With PBE+D3, we obtain for Eu2O2(SO4) (space group C2/c) a spin moment of Eu of 6.02 μB and a spin moment of O of 0.24 μB.
As measured, EuO (Fm-3m) has an ordered moment of 6.9 μB (rock salt, for Eu). Calculations on EuO (space group Fm-3m) with rev-vdW-DF2 yield a spin moment of Eu of 6.55 μB.
Calculations on Li2EuGeS4 (space group I-42m) with r2SCAN0 yield a spin moment of Eu of 6.94 μB.